1. NbMoS4 (niobium molybdenum sulfide) [Cm]: rVV10 ΔHf -1.06 eV/atom
2. AlN (aluminum nitride), Al_{i}^{×} center, 48-atom supercell: DFT-PBE largest displacement magnitude among host-lattice atoms 0.902 Å
3. ordered BiSbSe0.5Te2.5 [C2/m], ultrathin sheet, 1-layer: PBE+D3(BJ) electron affinity (EA) 4.33 eV
4. intermetallic LuIn3 [Pm-3m], (111) slab, 10.4 Å thick: DFT-PBEsol work function Φ 4.12 eV
5. ordered Na2Sr0.5Ca0.5V4O12 [P422]: HSEsol calculated bandgap 4.34 eV
6. InAl5P6 (indium aluminum phosphide) [P3m1], V_{P}^{×} center (site 2 of 6), 48-atom simulation cell, with respect to the elemental phases: MACE-MPA-0 (machine-learned potential) ΔEf 3.60 eV
7. In2BiTe3 (indium bismuth telluride) [P-3m1], (10-10) slab, 7.7 Å thick: DFT-PBEsol E_surf 0.38 J/m2
8. ordered Sn0.125Ge0.125Si0.75O2 [Immm]: DFT-PBE (remark: doubtful: it includes the strain energy of another functional's geometry) E_mix (ref. GeSi3O8 and SnSi3O8, both Cmmm) 5.898 meV atom⁻¹
9. ordered In0.5Ga0.5S0.5Se0.5, Pb_{In} center in a sheet, 1 of 9 replaced: DFT-PBE (remark: doubtful) M_tot per cell 0.500 μB, highest spin moment of any atom 0.091 μB
10. ordered Mg0.4Zn0.4Cd0.2O [Cm]: DFT-PBEsol ρ_calc 4.893 g cm⁻³, average nearest-neighbor distance 1.990 Å, unit-cell edge length a 10.92 Å, unit-cell edge length b 3.293 Å, unit-cell edge length c 8.106 Å, conventional unit-cell parameter β 120.0 deg
11. ZrTa2C3 [Immm], neutral Zr vacancy, 30-atom cell, from the pure elements: DFT-r2SCAN ΔEf 5.29 eV
12. YNbO4 (yttrium niobium oxide) [P2/c], (001) slab, 8.0 Å thick: HSE06@PBE electron affinity (EA) 2.81 eV